Q: What does Boltzmann equation in r2SCAN+U give for MgMoO4 in I4132 (temperature: 500)?
A: The mean fractional linewidth ⟨Γ/ω⟩ at T = 500 K from the r2SCAN+U phonon Boltzmann equation is 6.05 %.